DFT results

Within DFT (r2SCAN), a Zn atom (bonded to 4 O; 2.87 Å from the defect) at an O vacancy holding one H (charge +1; as H on metal; the missing O was bonded to 2 In and 1 Zn; nearest metals In at 2.1 Å, Zn at 2.5 Å, In at 2.6 Å, Zn at 2.9 Å and Zn at 3.7 Å) in low-density non-crystalline InGaZnO4 (mass density 4.75 g/cm³) (remark: such values missed their lab check; a learned potential made the glass) is found to have a ⁶⁷Zn quadrupole coupling constant (C_Q) of 38.0 MHz and an asymmetry ηQ of the quadrupole coupling tensor of 0.44.